DFT results

When Li2O3Si (space group No. 36) is calculated with r²SCAN+rVV10, the formation energy is -2.8 eV atom⁻¹. Measurements on it find a formation enthalpy of -1649.5 kJ/mol (orthorhombic, 298.15 K).
We ran r²SCAN+rVV10 on AcH2I (space group No. 164) and found that its formation energy is -1.1 eV atom⁻¹.
We ran r2SCAN meta-GGA on Bi3ScO6 (space group R-3) and found that its atomic volume is 16 Å^3/atom.
When Zr2RuAl3 (space group P63/mmc) is calculated with r2SCAN meta-GGA, the formation energy is -0.7 eV atom⁻¹.